Computed values

PBEsol predicts that Sr2SnO4 (space group Cmce) has a static relative permittivity of 22.7. PBEsol gives cubic Mg1 Pt2 Y1 (space group Fm-3m) a density of states N(E) averaged over approximately E_F ± 0.2 eV of 0.481 states/eV per atom, a mean Fermi velocity ⟨v_F⟩ of 7.611 10⁵ m/s, a G_VRH of 23.19 GPa, a Young's modulus E in the Hill approximation of 65.41 GPa, a C11 of 137.5 GPa and a C12 of 113.8 GPa.